At the r²SCAN level, interstitial C paired with Ti substituting for Co in cobalt metal (Fm-3m, No. 225) (separated by 3.92 Å, 1 host atom adjacent to both, 6 Co around C, 108-site supercell) shows a local magnetic moment on Ti of 0.71 μB and a local magnetic moment on C of 0.15 μB.